Calculated properties

LuCu2Ga [P63/mmc] by r2SCAN → magnetic moment 0.00 μB/atom
MoLa2N3 [C2/m] by r2SCAN → magnetic moment 0.00 μB/atom
defect chalcopyrite zinc gallium selenide [I-4] by r2SCAN+rVV10 → magnetic moment 0.00 μB/atom
ZrCd3Ag8Ge4Te12Se4 [Cm] by r2SCAN+rVV10 → magnetic moment 0.00 μB/atom
As2Te2S [R-3m] by r2SCAN+D4 → magnetic moment 0.00 μB/atom
VTi2O5 [Cmcm] by r2SCAN+U → magnetic moment 0.01 μB/atom
KPd3O4 [Pm-3n] by r2SCAN → magnetic moment 0.00 μB/atom
Al8CoY2 [P4/mmm] by r2SCAN → magnetic moment 0.00 μB/atom
CuPtMg4 [I422] by r2SCAN → magnetic moment 0.00 μB/atom
Sc16HgGe7Se32 [P-43m] by HSEsol → magnetic moment 0.00 μB/atom
Ag4Mg6Ba [P-6m2] by r2SCAN → magnetic moment 0.00 μB/atom
CsYZnSe3 [Cmcm] by r2SCAN+rVV10 → magnetic moment 0.00 μB/atom